CdHgSe₈Si₂Tl₄ in P-42m, No. 111 by DFT-HSE06 → mean electron effective mass 0.41 m_e
helium in Im-3m, No. 229 by rVV10 (remark: doubtful: two programs disagree under rVV10) → mean electron effective mass 1.80 m_e